Computed values

Calculations on Al2In2Sc3Zr in I4mm with WC (remark: doubtful: it includes the strain energy of another functional's geometry) yield an excess enthalpy over a mechanical mixture of P4/mmm Zr2InAl and P4/mmm Sc2InAl of 9.797 meV/atom.